First-principles data

When one adsorbed zirconium atom at a step with a triangular microfacet (B type) on the (111) surface of copper is calculated with r2SCAN+rVV10 (remark: this method missed its lab check on metal adatoms; one such structure, met by chance), the atomic adsorption energy with respect to the isolated atom, once incorporated into or reconstructing the surface is -5.539 eV.
We ran r2SCAN+rVV10 on a single Zr adatom at a close-packed step of Al(100) (remark: this method missed its lab check on metal adatoms; one such structure, met by chance) and found that its atomic adsorption energy with respect to the isolated atom, once incorporated into or reconstructing the surface is -6.484 eV.
We ran r2SCAN+rVV10 on a single Ru adatom at a close-packed step of Au(100) (remark: this method missed its lab check on metal adatoms; probably depends on the cell's size; one such structure, met by chance) and found that its atomic adsorption energy with respect to the isolated atom, once incorporated into or reconstructing the surface is -4.645 eV.
When a single Ru adatom on bare rutile TiO2(110) is calculated with r2SCAN+rVV10 (remark: this method missed its lab check on metal adatoms; may depend on the cell and k-mesh; depends on the slab's thickness; one such structure, met by chance), the atomic adsorption energy with respect to the isolated atom, once incorporated into or reconstructing the surface is -2.887 eV.